[ωB97M-V/SMD//B3LYP-D4] aqueous cleavage of the Si-Si bond of SiF-Si under the dimer of a nine-atom cage cut from Si(100) and capped with H (a cluster model of silicon) by water, alternative associative route rather than the lowest found, in neat water with 3 additional explicit waters (remark: this method missed its lab check; rough, as a constrained structure stands in for a saddle): Gibbs free energy barrier at 25 °C (largest rise from the reactants or any preceding minimum) = 102.7 kJ mol⁻¹
[rev-vdW-DF2] Ir(cyclo[CCH2CH2CHCHCH2CH2CH])* ⟶ Ir* + cyclo[CCH2CH2CHCHCH2CH2CH]* over iridium(111) with a preadsorbed N density of 3.9 nm⁻², surface cell area 1.03 nm² (remark: this method puts whole depositions too far uphill; the layer rearranges into a higher form than its reference, and a lower one may exist): energy of reaction with all species adsorbed separately = 1.52 eV
[r2SCAN ΔSCF on r2SCAN+rVV10 geometries] Si(100)-(2×1) slab with one OH at the same end of every dimer in a row and one H at the opposite end, N atom (bonded to 2 C and Al; one of 2 alike) of intact adsorbed Al(NMe2)3, coverage = 0.85/nm2 (remark: not checked against measurements; the surface is metastable, as it has a lower form; at best metastable, as a reacted form is lower): N 1s BE shift referenced to N with 2 C and one Al as bonded neighbours in Al(NMe2)3 vapour = -1.75 eV, initial-state part of the N 1s shift (relative to N bonded to 2 C and Al in gaseous Al(NMe2)3) = -0.62 eV, final-state (screening) part of the N 1s shift (relative to N bonded to 2 C and Al in gaseous Al(NMe2)3) = -1.13 eV
[r2SCAN+rVV10] a-Ga2O3, one Ar atom, at one cell's bottleneck, in a ring of 5 Ga and 5 O atoms, centred 1.12 Å from the nearest atom of the undisturbed glass, closest contact Ar to O 2.57 Å (remark: not checked against measurements; a learned potential made the glass; bonds of the glass change; a lower path may be missing): percolation barrier for permeation through the glass, measured from the free gas = 4.06 eV, migration energy E_m (deepest site to the peak of the lowest-barrier path across the glass) = 2.62 eV, ΔE_ZPE for the barrier to permeation = 0.03 eV
[r²SCAN] OsAl (space group Pm-3m), Sb on Al's site (remark: not checked against measurements): defect formation energy of dissolved Sb, chemical potentials fixed by bulk Sb and bulk Al = 1.88 eV
[HSE06] alpha-Al2O3 (space group R-3c), Ag on Al's site, charge +1, spin 1/2, about C1 symmetry, nucleus: O with 3 Al at 1.87 to 1.99 Å and 1 Ag at 1.97 Å, 1.97 Å from the atom with the most spin, mean of 2 alike: spin-up minus spin-down p occupation in the atom's PAW sphere = 0.040 electrons
[HSE06 (partly with r2SCAN force constants) + T-matrix] IGZO (ZnInGaO4) (space group #160), indium vacancies, ordered cell, defect charge -3 (remark: not checked against measurements; the defect's scattering is probably a little low; a charged defect's resonance can depend on the cell's size; the real, disordered material conducts heat much less well; a lower structure may have been missed; this charge state may not be the stable one): lowest phonon resonance frequency (sharp or broad resonance) in the scattering phase shifts = 3.1 THz
[r2SCAN with HSE06 band edges] hawleyite (cadmium(II) sulfide), Ir at the Cd position, chemical potentials referenced to the elemental phases (remark: not checked against measurements): formation energy (E_F = E_g/2) = 3.33 eV, favoured charge state with the Fermi energy at the middle of the band gap = 1 e
[DD-PBE0 on HSE06 geometries] monoclinic ZrO2 (space group P21/c), La on Zr's site next to Ta on Zr's site, charge -1, spin 1/2, about C1 symmetry, nucleus: O with 1 Ta at 2.04 Å and 2 Zr at 2.10 to 2.15 Å, 2.04 Å from the atom with the most spin: isotropic ¹⁷O hyperfine constant A_iso = 3.63 MHz, ¹⁷O anisotropic hfi parameter (A∥ − a)/2 = -2.81 MHz, nuclear quadrupole coupling constant of ¹⁷O = -1.73 MHz, local spin population from Voronoi analysis = 0.031 electrons
[LAK on r2SCAN geometries] non-crystalline Ga-Zn oxide of metal composition Ga:Zn = 1:2, Zn atom (neighbours O at 1.93, 2.00 and 2.01 Å; H at 1.82 Å; nearest metal Ga at 2.92 Å; 1.56 Å from the defect) at an O vacancy holding one H (charge 0; as H on metal; the missing O was bonded to 2 Ga and 1 Zn; nearest metals Zn at 1.6 Å, Ga at 2.0 Å, Ga at 2.6 Å, Ga at 3.2 Å and Zn at 3.2 Å) (remark: not checked against measurements; a learned potential made the glass; it may ionize in a larger cell; the isotropic part lacks core polarization; this form is never the stable one in HSE06): ⁶⁷Zn isotropic hf coupling = 20.3 MHz, smallest-magnitude principal component of the zinc-67 hyperfine interaction = 19.4 MHz, ⁶⁷Zn hyperfine coupling A_yy (intermediate-magnitude principal value) = 19.7 MHz, principal value of A(⁶⁷Zn) with the largest magnitude = 21.6 MHz
[r²SCAN] ruthenium monoaluminide (RuAl) (space group #221), under uniaxial tension along [210], all other stress components relaxed: small-strain Young's modulus = 279 GPa
[RPBE//rev-vdW-DF2] reaction Mo((CH3)3CN)2Cl2* → Mo(CH3C(CH2)(CH3)N)((CH3)3CN)Cl2* + H* on Mo(110) precovered with 11.4 H per nm², surface cell area 1.75 nm²: activation energy (E_a) relative to the adsorbed reactant state = 1.04 eV, apparent activation barrier, referenced to the gas-phase reactant = 0.16 eV, difference in gas-referenced transition-state energy between the covered and clean surfaces (covered − clean) = 1.62 eV